First-principles data

hydroxylated ($\bar{1}$11) face of monoclinic-phase HfO$_{2}$ bearing 2.3 terminal and 2.3 bridging OH groups per square nanometer, surface Hf atom (bonded to 6 O, and to O of the adsorbate; 1.9 Å below the adsorbate-free surface's top heavy atom; one of 2 alike) beside intact adsorbed tricarbonyl(1,3-cyclohexadiene)ruthenium, at a coverage of 0.76/nm² | r2SCAN ΔSCF on r2SCAN+rVV10 geometries (remark: its lab check passed, but had no case like this; less sure for a transition metal in a compound) | Hf 4f7/2 CLS relative to the substrate component: 0.21 eV | Hf 4f7/2 XPS shift due to initial-state effects, measured from the substrate's own peak: 0.18 eV | final-state relaxation term in BE(Hf 4f7/2) − BE(substrate Hf 4f7/2): 0.03 eV